Computed values

1. O1-NiO$_{2}$ [P$\bar{3}$m1, trigonal]: r2SCAN+rVV10 cell volume per atom 10 A^3/atom
2. Cu3Ag3In2 [R-3m], 1 + 1 superlattice: DFT-PBEsol average DOS within approximately ±0.4 eV of the Fermi level 0.302 states/eV per atom
3. BiCl$_{2}$O$_{4}$PbSbSn [Cm, monoclinic], 2 + 2 superlattice: DFT-r2SCAN Sb–neighbour distance averaged over the 4 closest atoms 2.108 angstrom, Bi–neighbour distance averaged over the 4 closest atoms 2.263 angstrom
4. SiTi$_{3}$ [Pmmn, orthorhombic]: DFT-PBEsol cell volume per atom 15 A^3/atom
5. CdSiSr$_{2}$ [Amm2, orthorhombic]: PET-OMAD-S (machine-learned potential) heat of formation -0.3 eV atom⁻¹
6. V2Pd [P4/nmm]: DFT-r2SCAN cell volume per atom 14 A^3/atom
7. B$_{3}$CoHf [Cmcm, orthorhombic]: PET-OMat-S (machine-learned potential) polycrystalline shear modulus in the Voigt-Reuss-Hill approximation 190.1 GPa, modulus of elasticity (Hill average) 456.7 GPa, highest Gamma-point phonon wavenumber of the calculated cell 802.6 cm-1, Poisson's ratio from the Hill-averaged bulk and shear moduli 0.202, v$_{L}$ (polycrystal) 7.222 km s⁻¹, shear sound speed (polycrystalline) 4.415 km s⁻¹
8. ordered Sr$_{0.5}$Ca$_{0.5}$O [R$\bar{3}$m, rhombohedral], 1 + 1 superlattice: rigid-ion Morse (force field) bulk modulus B 95 GPa